1. S1 Te1 Y2 (space group R3m, No. 160), (11-20) slab, t_film = 7.9 Å: HSE06 hybrid DFT calculated band gap 0.0 eV
2. cesium lithium magnesium sulfide (CsLiMgS2) (space group I-4m2, No. 119), (100) slab, t_film = 6.2 Å: HSEsol calculated band gap 2.5 eV
3. Ge1 Mn2 Si1 Sr1 (space group Cmcm, No. 63): HSE06 hybrid DFT calculated band gap 0.0 eV
4. CaLa2Te3 (space group P-3m1), (10-10) surface, 11.7 Å film: r²SCAN+SOC calculated band gap 0.0 eV